Simulation summary

| formula | symmetry | method | result |
|---|---|---|---|
| orthorhombic lithium cobalt lead oxide (LiCoPbO4) | #74 | PBE+U | volume 12.1 Å³ per atom |
| orthorhombic intermetallic Fe3Co5 | #25 | TPSS | density of states within about 0.2 eV of the Fermi level 0.764 states/eV per atom; spin polarisation near the Fermi level -57.78 %; largest spin moment on one atom 2.615 μB |